Computed values

crystal & space group & functional & remark & result \\
\hline
HgGa2Se2 & #187 & r2SCAN+rVV10 with independent particles and HSE06's gap, where absorption reaches 1 per μm & by direct transitions alone, 0.28 eV above the indirect gap & absorption onset (α = 1 μm⁻¹) 2.18 eV \\
ZnBe2N2 & #164 & DFT-r2SCAN & - & calculated smallest direct band-gap energy E_g,dir 4.20 eV \\